With WC, we obtain for Y4Ti3O12 in R-3 a directional harmonic mean hole mass ⟨1/m_h*⟩⁻¹ of 1.014 m₀.
Calculations on Ba2H3Br in P-3m1 with r²SCAN (remark: doubtful) yield a directional harmonic mean hole mass ⟨1/m_h*⟩⁻¹ of 0.428 m₀.
With r²SCAN, we obtain for Ba2Sr2SiGeS8 in Pm a directional harmonic mean hole mass ⟨1/m_h*⟩⁻¹ of 0.815 m₀.
Calculations on BeCu2F4 in I-42m with r²SCAN (remark: doubtful) yield a directional harmonic mean hole mass ⟨1/m_h*⟩⁻¹ of 4.671 m₀.
With LDA, we obtain for filled β-cristobalite-type CsTaN2 (remark: doubtful) a directional harmonic mean hole mass ⟨1/m_h*⟩⁻¹ of 0.473 m₀.
Calculations on NiCo2HfO6 in R3 ((0001) plane strained biaxially by +1.6%) with HISS yield a directional harmonic mean hole mass ⟨1/m_h*⟩⁻¹ of 6.056 m₀ and a maximum local spin moment of 1.751 Bohr magnetons.
With LDA, we obtain for Bi4As2Se3 in P-3m1 a directional harmonic mean hole mass ⟨1/m_h*⟩⁻¹ of 0.345 m₀.
Calculations on ordered Mo0.75W0.25Te2 in Imm2 (-2.4% uniaxial deformation along [100], cell otherwise fixed) with LDA (remark: doubtful) yield a directional harmonic mean hole mass ⟨1/m_h*⟩⁻¹ of 0.634 m₀.
Calculations on Mg2LaTaO6 in R3 with GGA-PBEsol yield a directional harmonic mean hole mass ⟨1/m_h*⟩⁻¹ of 1.612 m₀, a G_H of 63.57 GPa, a Young's modulus E in the Hill approximation of 163.3 GPa, a c11 of 244.0 GPa and a c12 of 104.6 GPa.
Calculations on SrZrN2 in I-42d (under 4.5 GPa) with LAK yield a directional harmonic mean hole mass ⟨1/m_h*⟩⁻¹ of 1.083 m₀.
Calculations on C7H8As2O2 in Cc with r2SCAN+rVV10 (remark: doubtful) yield a directional harmonic mean hole mass ⟨1/m_h*⟩⁻¹ of 2.817 m₀.
With r2SCAN+D3(BJ), we obtain for C16H4Br4N4 in P-1 ((100) plane strained biaxially by +1.2%) (remark: doubtful) a directional harmonic mean hole mass ⟨1/m_h*⟩⁻¹ of 1.187 m₀.
With r²SCAN, we obtain for Rb2Cu2STe in Amm2 (remark: doubtful) a directional harmonic mean hole mass ⟨1/m_h*⟩⁻¹ of 0.604 m₀.
Calculations on C16H8F6O6S2 in P-1 (under 1.5 GPa) with rVV10 (remark: doubtful) yield a directional harmonic mean hole mass ⟨1/m_h*⟩⁻¹ of 2.272 m₀.
With r2SCAN+D3(BJ), we obtain for As2S3 in Pnma (on the lattice of Sb2S3) a directional harmonic mean hole mass ⟨1/m_h*⟩⁻¹ of 1.303 m₀.
With r²SCAN, we obtain for cubic K2SnBr6 (remark: doubtful) a directional harmonic mean hole mass ⟨1/m_h*⟩⁻¹ of 1.132 m₀.
With r2SCAN+D3(BJ)-ATM, we obtain for Cs2Li4UO6 in P-3m1 a directional harmonic mean hole mass ⟨1/m_h*⟩⁻¹ of 1.480 m₀.
Calculations on Mg4Sn3GeAs8 in P1 (uniaxially strained by +1% along [001]) with LDA yield a directional harmonic mean hole mass ⟨1/m_h*⟩⁻¹ of 0.144 m₀.
Calculations on K5AgO2Te in P4/mmm with AK13 (remark: doubtful) yield a directional harmonic mean hole mass ⟨1/m_h*⟩⁻¹ of 3.544 m₀.
Calculations on HfVO4 in C2/m ((001) plane strained biaxially by +1.6%) with GGA-PBEsol (remark: doubtful: the gap is so narrow that the bands may be inverted) yield a directional harmonic mean hole mass ⟨1/m_h*⟩⁻¹ of 4.038 m₀.
Calculations on C9H5N in P-1 (under 1 GPa) with AK13 (remark: doubtful) yield a directional harmonic mean hole mass ⟨1/m_h*⟩⁻¹ of 5.342 m₀.
Calculations on Cd4Mg3S6Se in R3m with GGA-PBEsol yield a directional harmonic mean hole mass ⟨1/m_h*⟩⁻¹ of 0.480 m₀.
With r²SCAN, we obtain for brookite TiO2 in Pbca (+0.75% uniaxial strain along [100]) a directional harmonic mean hole mass ⟨1/m_h*⟩⁻¹ of 1.533 m₀, a strain energy of 0.336 meV atom⁻¹ and a uniaxial stress (tension positive) of 1.517 GPa. In experiments on unstrained TiO2 (anatase, I41/amd), the hole mass is 0.8 m_e.
With SCAN, we obtain for MgZrS2 in P63/mmc a directional harmonic mean hole mass ⟨1/m_h*⟩⁻¹ of 0.401 m₀.